DFT results

r²SCAN+U gives MoInZnO4 [Imma, orthorhombic] an In quadrupolar coupling magnitude of 49.1 MHz, a maximum indium nuclear quadrupole resonance (NQR) frequency of 8.08 MHz, an EFG V_zz (Mo) of 1.77 ×10²¹ V/m², a Mo quadrupolar asymmetry parameter η_Q of 0.14, a Mo quadrupolar coupling magnitude of 0.942 MHz and a maximum molybdenum nuclear quadrupole resonance (NQR) frequency of 0.281 MHz.